First-principles data

[DFT (r2SCAN)] Zr2FeRu5B2 [P4/mbm]: bulk modulus K = 247 GPa
[DFT (r2SCAN)] SrMg4Au2 [P42/mnm] (remark: metallic, and in good metals electrons carry most of the heat): bulk/shear modulus ratio = 2.23, compressional wave velocity = 3.78 km s⁻¹, vt = 2.00 km s⁻¹, average sound velocity = 2.24 km s⁻¹, Debye temperature = 235 K, κL,min = 0.54 W/mK
[r2SCAN+U] trigonal SnCoZnF6 [P312]: mean Co spin moment together with the spin it induces in its surroundings = 3 Bohr magnetons
[DFT (r2SCAN)] trigonal Mo4Nb3Ta2 [P-3m1]: density of states at the Fermi energy = 0.63 per eV per atom